{"compound": "Al2 Ba3 Sb4", "space_group": "Pnma", "system": "temperature: 900, doping: 19", "method": "r²SCAN", "electron Fermi-surface complexity factor (carrier density 10¹⁹ cm⁻³, T = 900 K)": 0.7, "ratio of the maximum n-type power factor along the best axis to the worst-axis power factor at the same carrier concentration and 900 K": 1.9, "N_v*K* for 10¹⁹ holes/cm³ at T = 900 K": 0.7, "p-type PF_best/PF_worst at 900 K and the optimal doping for the best axis": 9.0, "two-signed thermoelectric power at T = 900 K [μV K⁻¹]": -36}